DFT results

In2Na2AsP (space group P-1, #2)
functional: r2SCAN meta-GGA
hole mass (harmonic mean over directions): 0.519 m_e
shear modulus (Hill average): 15.95 GPa
Young's modulus (Hill average): 41.29 GPa
energy of mixing from NaInP and NaInAs in the C2/m structure: 0.753 meV/atom
Poisson's ratio (Hill average): 0.294
longitudinal speed of sound in a polycrystal: 3.673 km/s

Sb2Te2O7 (space group C2/m, #12)
functional: r2SCAN meta-GGA
remark: doubtful: two programs disagree under PBEsol
hole mass (harmonic mean over directions): 1.068 m_e

Cu2In2SiGeSe8 (space group C2)
functional: r2SCAN meta-GGA
hole mass (harmonic mean over directions): 0.400 m_e
energy of mixing from CuInSiSe4 and CuInGeSe4 in the I-4 structure: 0.578 meV/atom

Mg4Se2I3Br (space group Cm, #8)
functional: rVV10
hole mass (harmonic mean over directions): 0.555 m_e
shear modulus (Hill average): 14.19 GPa
Young's modulus (Hill average): 36.20 GPa
highest zone-centre vibration of the computed cell: 302.4 cm⁻¹
energy of mixing from Mg2SeI2 and Mg2SeBr2 in the P-3m1 structure: 3.220 meV/atom
Poisson's ratio (Hill average): 0.275